First-principles data

crystal, space group, case, method, result
monoclinic Be₅ZnO₆, "Cm, No. 8", "+2% biaxial strain in (001), no Poisson relaxation", DFT (PBE), mean distance to the nearest neighbour 1.689 Å; shortest distance from Be to its first shell of neighbours 1.604 Å; longest distance from Be to its first shell of neighbours 1.774 Å
tetragonal CaFeCoP₂, "I4̄m2, No. 119", constrained to the CaFeCoAs₂ lattice, DFT (PBE), mean distance to the nearest neighbour 2.439 Å; mean distance from the P site to its 4 nearest neighbours 2.245 Å
tetragonal Ba₂TiSnO₆, "P4/mmm, No. 123", constrained to the Pb₂TiSnO₆ lattice, DFT (PBEsol), mean distance to the nearest neighbour 2.150 Å; mean distance from the Ba site to its first shell of neighbours 2.835 Å
orthorhombic WMoO₆, "Pmm2, No. 25", "+1.5% biaxial strain in (010), no Poisson relaxation", DFT (PBE), mean distance to the nearest neighbour 1.830 Å; shortest distance from Mo to its first shell of neighbours 1.714 Å; longest distance from Mo to its first shell of neighbours 1.939 Å
ZrSn₂S₅Se, -, two-dimensional structure, DFT (PBE), mean distance to the nearest neighbour 2.553 Å; height between the outermost atoms 3.084 Å; lattice constant a 6.485 Å; lattice constant b 11.17 Å; mean distance from the Zr site to its 6 nearest neighbours 2.634 Å
rhombohedral YIn₂GaO₆, "R3, No. 146", "+2% [11̄00] uniaxial strain, lateral dimensions fixed", DFT (PBE), mean distance to the nearest neighbour 2.094 Å; shortest distance from Ga to its first shell of neighbours 1.982 Å; longest distance from Ga to its first shell of neighbours 2.173 Å
trigonal NbWTa₂S₃Te₃Se₂, "P3m1, No. 156", "-3% biaxial strain in (0001), no Poisson relaxation", rVV10, mean distance to the nearest neighbour 2.599 Å; shortest distance from W to its first shell of neighbours 2.571 Å; longest distance from W to its first shell of neighbours 2.745 Å
monoclinic WMoTe₄, "P2₁/m, No. 11", "+4.5% [100] uniaxial strain, lateral dimensions fixed", PBE+D3(BJ), mean distance to the nearest neighbour 2.744 Å; shortest distance from Mo to its first shell of neighbours 2.705 Å; longest distance from Mo to its first shell of neighbours 2.975 Å